amorphous InGaZnO4 (a-InGaZnO4), In atom (bonded to 6 O at 2.09 to 2.23 Å), defect-free, quenched sample 6 by r²SCAN (remark: such values missed their lab check, which had only other elements; a learned potential made the glass) → ¹¹⁵In C_Q 139 MHz, asymmetry parameter of the nuclear quadrupole interaction 0.36
amorphous HfO2 with 6.7 OH per nm², reaction OH* + imidazole → N2C3H3* + H2O, 1.19 nm² cell, gas at 10 Pa by transition-state theory on rev-vdW-DF2//r2SCAN+rVV10 (remark: this method missed its lab check on sticking probabilities; an upper limit; one patch of a glass that a learned potential made; other bonds change too; the product can fall back, so it assumes a further step that takes 1 s; with estimated vibrations) → log10 of the site-normalised net rate (s⁻¹) at 150 °C, parallel reactions not considered -5.8, log10 of the site-normalised net rate (s⁻¹) at 250 °C, parallel reactions not considered -2.9, log10 of the site-normalised net rate (s⁻¹) at 350 °C, parallel reactions not considered -1.8, log10 of the site-normalised net rate (s⁻¹) at 450 °C, parallel reactions not considered -1.0
dissociative electron attachment to gas-phase Ru(NH2) giving NH2⁻ and Ru by PBE0-D3(BJ)//ωB97X-D3(BJ) (remark: not checked against measurements; an atom's spin-orbit lowering may be too small) → reaction threshold energy from thermochemistry at 0 K 2.08 eV
monoclinic (P21/c) ZrO2 with Ba on 3.12% of the cation sites and compensating vacancies on 1.56% of the O sites, clamped to the polar phase's (001) plane at 0% biaxial strain, in its own lowest orientation, one quasi-random Zr31BaO63 cell by r2SCAN+rVV10 (remark: not checked against measurements) → smallest pseudocubic lattice constant 5.062 Å, intermediate pseudo-cubic cell parameter 5.284 Å, longest cell edge in the pseudocubic setting 5.291 Å
breakdown of CCHCHCHC(C)CC already adsorbed on molybdenum (321) into CCHCHCHCC* and C2* by rev-vdW-DF2 (remark: this method missed its lab check) → ETS − EIS, with the adsorbed reactant as initial state 0.34 eV
monoclinic ZrO2 in P21/c, C on O's site, charge -1, spin 1/2, on the O site with 4 Zr at a mean 2.21 Å, about C1 symmetry, nucleus: O with 3 Zr at 2.05 to 2.17 Å, 2.96 Å from the atom with the most spin by HSE (remark: this charge is never the stable one) → ¹⁷O HFC principal value Aii (lowest in magnitude) -3.18 MHz, principal component of A(¹⁷O) with the second-largest magnitude -3.28 MHz, largest-magnitude principal value of the ¹⁷O hyperfine tensor -13.7 MHz, core-polarization contribution to the ¹⁷O isotropic hyperfine coupling constant 2.70 MHz
the reaction CCHO* + O* → CCO* + OH* on Ru(10-11) by RPBE//rev-vdW-DF2 (remark: not checked against measurements) → reaction energy at infinite separation of the adsorbed species 0.02 eV
the gas-phase dissociation SiCl2I2⁻ → SiClI2⁻ + Cl by ωB97M-V//ωB97X-D3(BJ) (remark: not checked against measurements) → dissociation energy (T = 0 K) 2.73 eV
fourth transition state in the aqueous cleavage of the Ge-O bond of GeCl2(OH)-OGeH3 (a cluster model of GeO2) by water, 3 further explicit waters, in pure water, associative path; at this point: Ge-O breaks by ωB97M-V/SMD//B3LYP-D4 → Wiberg bond index of the Ge–O bond to the leaving group 0.18, q_IAO(central Ge) 1.43 e, IAO atomic charge on the departing O atom -0.83 e
amorphous SiO2 with 4.1 OH per 100 Å² of surface, MoCl5 adsorbed on a full inhibitor layer of benzotriazole (bound by benzotriazole + OH* → C6H4N3* + H2O; 2.1 per nm²), less one molecule per cell,, 1.45 nm² cell by transition-state theory on r2SCAN+rVV10 (remark: not checked against measurements; one patch of a glass that a learned potential made; the reference layer relaxed to a lower form; the slab has a lower form; with estimated vibrations) → Arrhenius parameter Ea of molecular desorption at 400 °C 1.00 eV, log10 A (s⁻¹), molecular desorption, 400 °C 17.9, log10[k_des,mol (s⁻¹)] at 250 °C 8.3, log10[k_des,mol (s⁻¹)] at 400 °C 10.5, log10[k_des,mol (s⁻¹)] at 550 °C 11.8
amorphous In-Ga-Zn oxide (In:Ga:Zn = 1:1:2), O atom (bonded to 2 In and 2 Zn; 2.83 Å from the defect) at an O vacancy holding one H (charge -1; as H on metal; the missing O was bonded to 1 In, 1 Ga and 2 Zn; nearest metals Zn at 1.9 Å, Zn at 1.9 Å, In at 2.5 Å, Ga at 2.9 Å and In at 3.4 Å) by HSE06 on r2SCAN geometries (remark: such values missed their lab check; a learned potential made the glass; it may ionize in a larger cell; metals trap two of the electrons, and in HSE06 such forms are almost never as stable as charge +1; includes a lasting rearrangement of the glass) → ¹⁷O NMR quadrupolar coupling parameter C_Q -1.71 MHz
otherwise H-covered Si(001)-2×1, band of the Ge-H stretch of GeH bonded to Ge and two Si (one mode per cell) at the reacting site after the step SbH3(g) → SbH2* + H* (at the two atoms of one dimer (bare Ge and bare Ge)), 2.4 nm² cell by GGA-PBEsol (remark: not checked against measurements; the product may have lower forms) → infrared intensity per cell for polarization perpendicular to the surface 17 km/mol
(0001) surface of fluorinated α-Al2O3, 15.3 F atoms/nm², reaction Al(HCOO)3* → Al vacancy + Al(HCOO)3(g) at a top Al atom (originally bonded to 3 O and 3 F), 1.37 nm² cell by ωB97M-V//r2SCAN+rVV10 (remark: not checked against measurements) → desorption energy of the volatile etch product 3.26 eV
cubic LiMgPdSn in F-43m, r2SCAN structure by HSE06 + Boltzmann transport with a constant relaxation time (remark: the same calculation in r2SCAN missed its lab check on Hall coefficients for a constant mean free path) → weak-field ordinary Hall coefficient at 295 K 2.05 ×10⁻¹⁰ m³/C
second transition state in the aqueous cleavage of the Si-N bond of Si(NH2)2F-NHSiH3 (a cluster model of silicon nitride) by water, no further explicit waters, etchant at 1 mol/L, associative path; at this point: H transfer by ωB97M-V/SMD//B3LYP-D4 → Wiberg bond index of the Si–N bond to the leaving group 0.43, q_IAO(central Si) 1.81 e, IAO atomic charge on the departing N atom -1.08 e
scission of surface-bound Al(C2H5)F2 into surface-bound AlF2 and C2H5 on the Al/Ir termination of IrAl(110) by harmonic transition-state theory on RPBE//rev-vdW-DF2 (remark: the saddle has no imaginary mode on a rigid slab; an earlier saddle may be higher) → decadic logarithm of the forward rate coefficient in s⁻¹ at 200 °C 8.1, decadic logarithm of the forward rate coefficient in s⁻¹ at 300 °C 8.8, decadic logarithm of the forward rate coefficient in s⁻¹ at 400 °C 9.3, log10 of the reverse reaction rate per site in s⁻¹ at unit coverages and 300 °C 7.6, log10 of the reaction probability per incident gas molecule at 300 °C 0.0
1L-In2S3 (α-In2Se3 type), at -4% biaxial strain, relaxed from a polar start, fourfold metal below and sixfold above by DFT-LDA (remark: not checked against measurements; another form is lower than the polar one) → valence band edge Ev relative to the vacuum above the top surface -6.862 eV, E_CBM − E_vac (top side) -5.751 eV
isolated neutral Li–Sr atom pair, lowest electronic state found, relative to the separate atoms by scalar-relativistic Hartree-Fock (remark: not checked against measurements) → interaction energy at a separation of 1.4 Å 10.40 eV, interaction energy at a separation of 1.5 Å 7.895 eV, interaction energy at a separation of 1.6 Å 6.149 eV, interaction energy at a separation of 1.8 Å 3.982 eV, interaction energy at a separation of 2 Å 2.725 eV, interaction energy at a separation of 2.2 Å 1.884 eV
SiH3CH3* -> SiH2CH3* + H* on RhSi(011) with the MnP structure, Si-terminated, in the b < a < c setting by RPBE//rev-vdW-DF2 (remark: not checked against measurements) → reaction energy at infinite separation of the adsorbed species -0.95 eV
the gas-phase reaction GaBr3(OH2) → GaBr3 + H2O by ωB97M(2)//PBE0-D3(BJ) (remark: this method missed its lab check) → DH_298 (bond dissociation enthalpy) 71.8 kJ/mol
TiF4 in Pnma by r2SCAN+rVV10//rev-vdW-DF2 (remark: not checked against measurements; has imaginary modes) → formation enthalpy -3.65 eV atom⁻¹ [experimental value: formation enthalpy = -1650.1 kJ/mol, or -3.4204 eV/atom (298 K)]
OH on the wurtzite ZnO (10-10) surface, bare, coverage 0.75 per nm², intact by r2SCAN+rVV10 (remark: a self-trapped state could be lower; the gap nearly closes, so it's sensitive to the cell and method) → nonlocal correlation contribution to the adsorption energy (dispersion) -0.09 eV, ΔZPE of adsorption 0.14 eV, maximum adsorbate vibrational wavenumber (harmonic approximation) 3831 cm^-1
V_O in a-In-Ga-Zn-O (In:Ga:Zn = 1:3:2), 168-atom sample no. 3 by HSE06 + transition-state theory with r2SCAN prefactors (remark: a learned potential made the glass; not checked against measurements) → log D (base 10, D in cm²/s) at 100 °C with EF pinned at the CBM and trapping in the 0 charge state -26.2, log D (base 10, D in cm²/s) at 200 °C with EF pinned at the CBM and trapping in the 0 charge state -20.9, log D (base 10, D in cm²/s) at 300 °C with EF pinned at the CBM and trapping in the 0 charge state -17.4, log D (base 10, D in cm²/s) at 400 °C with EF pinned at the CBM and trapping in the 0 charge state -15.0
wurtzite aluminium nitride, point defect N_Al, net spin 0 μB at charge 0 and 1 μB at charge -1, in a metastable form at charge 0 by r2SCAN + one-dimensional multiphonon theory with HSE06 coupling (remark: a lower electronic state was found; such values missed their lab check badly, and real capture can be far faster) → electron capture cross-section σn at room temperature via direct multiphonon emission, defect charge q = 0 before capture 4.1e-24 cm²